Calculated properties

1. CsVS3, film, in (100) orientation,, approximately 10 Å thick, indexed in the ordered unit cell, with Se on the outermost S sites: MS1 ionization potential 4.31 eV
2. trigonal Au5In2Sb2(11-20) surface in P-3m1, 8.2-Å-thick slab: BEEF-vdW density of states within about 0.2 eV of the Fermi energy 0.421 states/eV per atom
3. rhombohedral Zn2CrAl3O8 in R-3m, neutral missing Zn atom (VZn), supercell of 28 atoms: r2SCAN mean outward relaxation of the nearest neighbours around the defect 0.055 Å, maximum host-atom displacement 0.130 Å
4. triclinic Zr4VCN4 in P1, neutral missing Zr atom (Va_Zr) (site 1 of 4), pure-element reservoirs, 30-atom supercell: LDA (remark: doubtful: it includes the strain energy of another functional's geometry) defect formation enthalpy ΔHf 4.30 eV